DFT results

When the reaction O-H* + MoO2Cl2 → O-MoO2Cl* + HCl at a full inhibitor layer of CF3COOH (bound by CF3COOH + OH* → C2O2F3* + H2O; 3.6 per nm²) on amorphous Al2O3 surface with an OH density of 7.2 nm⁻² (cell footprint 1.11 nm², gas pressure set to 10 Pa) is calculated with transition-state theory on ωB97M-V//r2SCAN+rVV10 (remark: not checked against measurements; an unconfirmed saddle; one patch of a glass that a learned potential made; other bonds change too; the slab has a lower form; with estimated vibrations), the log10(r_net / s⁻¹) per site at 250 °C, competing reactions neglected is -7.8, the log10(r_net / s⁻¹) per site at 400 °C, competing reactions neglected is -6.2 and the log10(r_net / s⁻¹) per site at 550 °C, competing reactions neglected is -5.2.
We ran transition-state theory on r2SCAN+rVV10 on the reaction Hf(NMe2)4 → Hf(NMe2)3* + NMe2* (Hf(NMe2)4 = tetrakis(dimethylamido)hafnium) at a full inhibitor layer of 1-hexyne (bound by BuCCH → C6H9* + ½ H2; 6.3 per nm²), less one molecule per cell, on clean Ru(0001) (cell footprint 1.57 nm², gas pressure set to 10 Pa) (remark: not checked against measurements; from a constrained structure, not a true saddle; the final products' energy is unknown; with estimated vibrations) and found that its log10(r_net / s⁻¹) per site at 150 °C, competing reactions neglected is -68.7, its log10(r_net / s⁻¹) per site at 250 °C, competing reactions neglected is -56.8 and its log10(r_net / s⁻¹) per site at 350 °C, competing reactions neglected is -48.8.
When the reaction O-H* + HfCp(NMe2)3 → O-Hf(C5H5)(NMe2)2* + HNMe2 (HfCp(NMe2)3 = (cyclopentadienyl)tris(dimethylamido)hafnium) at a full inhibitor layer of trimethoxy(propyl)silane (bound by Si(nPr)(OMe)3 + H* → SiC5H13O2* + CH4O; 2.8 per nm²), less one molecule per cell, on amorphous SiO2 surface with an OH density of 4.1 nm⁻² (cell footprint 1.45 nm², gas pressure set to 10 Pa) is calculated with transition-state theory on r2SCAN+rVV10 (remark: not checked against measurements; from a constrained structure, not a true saddle; one patch of a glass that a learned potential made; the slab has a lower form; the top may be a constrained point on the way into the layer; with estimated vibrations), the log10(r_net / s⁻¹) per site at 150 °C, competing reactions neglected is -8.0, the log10(r_net / s⁻¹) per site at 250 °C, competing reactions neglected is -7.4 and the log10(r_net / s⁻¹) per site at 350 °C, competing reactions neglected is -7.0.
We ran transition-state theory on rev-vdW-DF2//r2SCAN+rVV10 on the reaction Hf(NMe2)4 → C8H23HfN4* + H* (by C-H scission; Hf(NMe2)4 = tetrakis(dimethylamido)hafnium) at a full inhibitor layer of N,N-dimethylaniline (bound by PhNMe2 → C8H10N* + ½ H2; 2.0 per nm²) on bare W(110) (1.48 nm² cell, gas at 10 Pa) (remark: not checked against measurements; assumes that the H is carried off; with estimated vibrations) and found that its log10(r_net / s⁻¹) per site at 150 °C, competing reactions neglected is -14.0, its log10(r_net / s⁻¹) per site at 250 °C, competing reactions neglected is -12.6 and its log10(r_net / s⁻¹) per site at 350 °C, competing reactions neglected is -11.6.
When the reaction N-H* + Hf(NO3)4 → N-Hf(NO3)3* + HNO3 on amorphous Si3N4 with 4.3 NH2 and 4.3 NH per nm² (1.16 nm² cell, gas at 10 Pa) is calculated with transition-state theory on r2SCAN+rVV10 (remark: this method missed its lab check on sticking probabilities; crowded by its periodic images; its edge-sharing tetrahedra may be unusually reactive; one patch of a glass that a learned potential made; the slab has a lower form), the log10(r_net / s⁻¹) per site at 150 °C, competing reactions neglected is -0.8, the log10(r_net / s⁻¹) per site at 250 °C, competing reactions neglected is 2.0, the log10(r_net / s⁻¹) per site at 350 °C, competing reactions neglected is 2.3 and the log10(r_net / s⁻¹) per site at 450 °C, competing reactions neglected is 1.5.
When the reaction Hf(NMe2)4 → Hf(NMe2)3* + NMe2* (Hf(NMe2)4 = tetrakis(dimethylamido)hafnium) at a full inhibitor layer of acetic acid (bound by AcOH + OH* → C2H3O2* + H2O; 5.6 per nm²) on Cu2O(100) slab with 5.6 bridge-bonded OH per nm² (native Cu oxide model) (cell footprint 1.43 nm², gas pressure set to 10 Pa) is calculated with transition-state theory on HSE06-D3(BJ)//r2SCAN+rVV10 (remark: not checked against measurements; a surface atom is drawn up, over an unknown barrier; from a constrained structure, not a true saddle; in the adsorbed product the ligand only bridges to the surface; its electronic state is in doubt; the product can fall back, so it assumes a further step that takes 1 s; with estimated vibrations), the log10(r_net / s⁻¹) per site at 150 °C, competing reactions neglected is -49.1, the log10(r_net / s⁻¹) per site at 250 °C, competing reactions neglected is -43.5 and the log10(r_net / s⁻¹) per site at 350 °C, competing reactions neglected is -39.6.
We ran transition-state theory on optB88-vdW//r2SCAN+rVV10 on the reaction [C4H7O]* + Mo(CO)6 → [C4H7O]Mo(CO)5* + CO at a full inhibitor layer of butanal (bound by butanal → C4H7O* + ½ H2; 5.9 per nm²), less one molecule per cell, on clean Mo(110) (cell footprint 1.54 nm², gas pressure set to 10 Pa) (remark: not checked against measurements; a higher saddle may lie on the way; an unconfirmed saddle; the separated products may be too high; with estimated vibrations) and found that its log10(r_net / s⁻¹) per site at 150 °C, competing reactions neglected is -26.5, its log10(r_net / s⁻¹) per site at 250 °C, competing reactions neglected is -22.1 and its log10(r_net / s⁻¹) per site at 350 °C, competing reactions neglected is -19.1.
When the reaction O-H* + HfCl4 → O-HfCl3* + HCl at a full inhibitor layer of butanal (bound by butanal + H* → C4H9O*; 3.0 per nm²) on hydroxylated monoclinic ZrO2(-111), with 4.5 bridging OH per nm² (1.33 nm² cell, gas at 10 Pa) is calculated with transition-state theory on optB88-vdW//r2SCAN+rVV10 (remark: not checked against measurements; a lower path may exist; from a constrained structure, not a true saddle; other bonds change too; the top may be a constrained point on the way into the layer; with estimated vibrations), the log10(r_net / s⁻¹) per site at 150 °C, competing reactions neglected is -2.5, the log10(r_net / s⁻¹) per site at 250 °C, competing reactions neglected is -0.1 and the log10(r_net / s⁻¹) per site at 350 °C, competing reactions neglected is -0.1.
When the reaction butanal → C4H7O* + H* (by C-H scission, with the H going to the surface's N) on bare (100) face of TiN (cell footprint 1.16 nm², gas pressure set to 10 Pa) is calculated with transition-state theory on optB88-vdW//r2SCAN+rVV10 (remark: r2SCAN+rVV10 missed its lab check on sticking probabilities; the path was followed in a higher electronic state; the product can fall back, so it assumes a further step that takes 1 s; with estimated vibrations), the log10(r_net / s⁻¹) per site at 150 °C, competing reactions neglected is -7.3, the log10(r_net / s⁻¹) per site at 250 °C, competing reactions neglected is -7.3, the log10(r_net / s⁻¹) per site at 350 °C, competing reactions neglected is -8.3 and the log10(r_net / s⁻¹) per site at 450 °C, competing reactions neglected is -9.1.
We ran transition-state theory on r2SCAN+rVV10 on the reaction Hf(NMe2)4 → HfC8H24N4(H)* (in which the surface's O-H bond parts, with what it took from the surface in brackets; Hf(NMe2)4 = tetrakis(dimethylamido)hafnium) at a full inhibitor layer of pivalic acid (bound by tBuCOOH + OH* → C5H9O2* + H2O; 3.3 per nm²) on amorphous HfO2 surface with an OH density of 6.7 nm⁻² (cell footprint 1.19 nm², gas pressure set to 10 Pa) (remark: not checked against measurements; a product has no bond to the surface, and might desorb; an unconfirmed saddle; one patch of a glass that a learned potential made; the product can fall back, so it assumes a further step that takes 1 s; with estimated vibrations) and found that its log10(r_net / s⁻¹) per site at 150 °C, competing reactions neglected is -28.6, its log10(r_net / s⁻¹) per site at 250 °C, competing reactions neglected is -27.1 and its log10(r_net / s⁻¹) per site at 350 °C, competing reactions neglected is -26.1.
When the reaction [C2H5O]* + Hf(NEtMe)4 → NEtMe* + [C2H5O]Hf(NEtMe)3 (Hf(NEtMe)4 = tetrakis(ethylmethylamido)hafnium) at a full inhibitor layer of ethanol (bound by EtOH → C2H5O* + ½ H2; 4.7 per nm²), less one molecule per cell, on bare Cu(111) (1.48 nm² cell, gas at 10 Pa) is calculated with transition-state theory on rev-vdW-DF2//r2SCAN+rVV10 (remark: not checked against measurements; with estimated vibrations), the log10(r_net / s⁻¹) per site at 150 °C, competing reactions neglected is -9.4, the log10(r_net / s⁻¹) per site at 250 °C, competing reactions neglected is -8.5 and the log10(r_net / s⁻¹) per site at 350 °C, competing reactions neglected is -7.8.
When the reaction MoOF4 → MoOF4* (in which the surface's Si-H bond parts) on Si(100)-(2×1) with H-Si-Si-H surface dimers (one H per dimer atom) (cell footprint 1.18 nm², gas pressure set to 10 Pa) is calculated with transition-state theory on rev-vdW-DF2//r2SCAN+rVV10 (remark: this method missed its lab check on sticking probabilities; a higher saddle may lie on the way; a spin crossing wasn't calculated; an electron probably moves on adsorption; its electronic state is in doubt; other bonds change too; the path was followed in a higher electronic state; with estimated vibrations), the log10(r_net / s⁻¹) per site at 150 °C, competing reactions neglected is -10.7, the log10(r_net / s⁻¹) per site at 250 °C, competing reactions neglected is -8.7, the log10(r_net / s⁻¹) per site at 350 °C, competing reactions neglected is -8.6 and the log10(r_net / s⁻¹) per site at 450 °C, competing reactions neglected is -9.1.
When the reaction H2 → H* + H* (with one H going to the surface's N) on bare tetragonal W2N(001), of the β-Mo2N type (1.46 nm² cell, gas at 10 Pa) is calculated with transition-state theory on r2SCAN+rVV10 (remark: this method missed its lab check on barriers; the adsorbed molecule has a nearly broken bond; the product can fall back, so it assumes a further step that takes 1 s; the slab has a lower form; with estimated vibrations), the log10(r_net / s⁻¹) per site at 150 °C, competing reactions neglected is -6.4, the log10(r_net / s⁻¹) per site at 250 °C, competing reactions neglected is -7.2, the log10(r_net / s⁻¹) per site at 350 °C, competing reactions neglected is -7.7 and the log10(r_net / s⁻¹) per site at 450 °C, competing reactions neglected is -8.1.
We ran transition-state theory on optB88-vdW//r2SCAN+rVV10 on the reaction O-H* + Hf(NMe2)4 → O-Hf(NMe2)3* + HNMe2 (Hf(NMe2)4 = tetrakis(dimethylamido)hafnium) at a full inhibitor layer of aniline (bound by aniline + OH* → C6H6N* + H2O; 3.9 per nm²), less one molecule per cell, on amorphous Ta2O5 with 4.7 OH per nm² (1.27 nm² cell, gas at 10 Pa) (remark: not checked against measurements; from a constrained structure, not a true saddle; one patch of a glass that a learned potential made; the slab has a lower form; the top may be a constrained point on the way into the layer; with estimated vibrations) and found that its log10(r_net / s⁻¹) per site at 150 °C, competing reactions neglected is 1.7, its log10(r_net / s⁻¹) per site at 250 °C, competing reactions neglected is 0.1 and its log10(r_net / s⁻¹) per site at 350 °C, competing reactions neglected is -1.0.